Computed values

When the neutral point defect Pd_Al in ordered PdIn0.75Al0.25 (#123) (supercell size: 32 atoms, reference: pure elements) is calculated with PET-OMat-S (machine-learned potential), the E_f is 1.04 eV.
We ran M06-SX on Cd3Zn3TeS3Se2 (#8) and found that its computed largest spacing between adjacent energy levels near the Fermi level is 1.774 eV and its computed highest occupied to lowest unoccupied eigenvalue gap is 1.774 eV.
We ran PBEsol+SOC on a thin (0001)-oriented layer of Co-Pd compound CoPd (parent-cubic {111} orientation, thickness of about 8 Å, with replacement of the outermost palladium by platinum) and found that its WF is 5.44 eV.
When the point defect Tl_Al (12-fold site) in epsilon-Fe5Al8 (1-in-16 replacement) is calculated with r2SCAN+rVV10 (remark: doubtful: it includes the strain energy of another functional's geometry), the ΔE_sub is 2.57 eV.
We ran BEEF-vdW on the neutral point defect V_O (next to 3 Mg and 3 Ni) in Mg2NiO3 (magnesium nickel oxide) (#164) (supercell size: 54 atoms, reference: pure elements) and found that its E_f is 4.32 eV.
When the (001) Pb3SeTe2 surface (#129) (thickness t = 18.8 Å) is calculated with HSE06, the computed lowest direct bandgap is 1.161 eV.
When the point defect Br_O (site 3 of 4) in Ba2LaCu3O7 (barium lanthanum copper oxide) (#99) (1-in-28 replacement) is calculated with PBEsol (remark: doubtful), the ΔE_sub is 2.78 eV.
When Li substituting for Ga in MnRh2Ga (P4/mmm) (1 in 8) is calculated with r²SCAN, the ΔE_sub is 1.42 eV.